Q: What does DFT-LDA give for parallel-stacked bilayer WSe2 at the midpoint of the sliding path from AbA BcB to AbA CaC (2 GPa out-of-plane compression, bottom-to-top site notation, anions capitalized) (remark: not checked against measurements)?
A: The generalized stacking fault energy (enthalpy) relative to AbA BcB is 33.55 meV per unit cell and the d_int (distance between the layers' facing atomic planes) is 3.003 Å.

Task: estimate the ωB97X-D3(BJ) result for gaseous Ga(O2CH)⁻ (doublet, rearranged, anion of: (formato)gallium).
Answer: shortest Ga–O distance 2.002 Å

Q: What does scalar-relativistic r2SCAN give for a free pair of neutral sodium and technetium atoms (Φ = V/V_C, with V_C the bare-nucleus Coulomb repulsion, lowest electronic state found) (remark: not checked against measurements)?
A: The screening function φ(0.5 Å) is 0.0693, the screening function φ(0.6 Å) is 0.0456 and the screening function φ(0.7 Å) is 0.0312.

Task: estimate the RPBE//r2SCAN+rVV10 result for the removal of one surface atom as TiF4(g) on rearranged form of fluorinated rutile TiO2(110), with terminal F and bridging F, after adsorbing 0.9 HF per nm² (1.15 nm² cell) (remark: not checked against measurements; an upper bound; sensitive to the slab's thickness).
Answer: energy cost of removal at the easiest site found, with any ligands abstracted from the surface 0.18 eV

Task: estimate the r2SCAN+rVV10 result for perovskite-phase SrTiO3 with 1 titanium substituted for strontium and 1 strontium vacancy for every 8 formula units (most stable configuration found, fully relaxed cell, P1 symmetry) (remark: not checked against measurements; functionals give different space groups).
Answer: effective coordination number (ECN) of titanium 5.2, max. Ti displacement from ideal site 1.15 Å and max. O displacement from ideal site 0.63 Å

Task: estimate the DFT (r2SCAN) result for a self-supporting film (orientation (001), thickness 1.17 nm) of molybdenum disilicide (I4/mmm, no. 139) (9-atomic-layer slab, both surfaces Si-terminated, unrelaxed spacing of 1.29 Å to the subsurface Mo layer, ordered H adlayer (9.7 atoms/nm²) on the top surface, T = 300 K, transport along [010]) (remark: not checked against measurements).
Answer: width-normalised ballistic conductance for a chemical potential shift of -0.2 eV 5.59 G₀/nm, width-normalised ballistic conductance for a chemical potential shift of -0.1 eV 5.53 G₀/nm, width-normalised ballistic conductance for a chemical potential shift of +0.1 eV 5.12 G₀/nm and width-normalised ballistic conductance for a chemical potential shift of +0.2 eV 5.00 G₀/nm

Task: estimate the HSE06 on r2SCAN geometries result for a Ga atom (bonded to 4 O; 3.74 Å from the defect) at interstitial H (charge -1; as a hydroxyl; nearest metals Ga at 2.6 Å, In at 2.7 Å, In at 2.8 Å, In at 2.9 Å and Zn at 2.9 Å) in amorphous phase of In-Ga-Zn-O with 1:4:1 cation stoichiometry (remark: such values missed their lab check; a learned potential made the glass; metals trap two of the electrons, and in HSE06 such forms are almost never as stable as charge +1; includes a lasting rearrangement of the glass; the sign means little, as η is near 1).
Answer: gallium-71 quadrupolar coupling C_Q -15.3 MHz

Q: What does r2SCAN+rVV10 give for Et2Zn on a clean Ru(0001) surface (coverage 0.63 per nm², reacted: split into ZnC2H5 (on Ru) and C2H5 (on Ru), 1 Zn-C bond opened)?
A: The summed Bader charge over the original adsorbate atoms is -0.12 e and the ΔΦ_ads is -0.37 eV.